* NbN [R-3m, rhombohedral]: DFT (PBEsol) formation enthalpy -1.23 eV per atom; vs experiment: NbN (phase not stated): formation enthalpy -237.7 kJ/mol (298 K)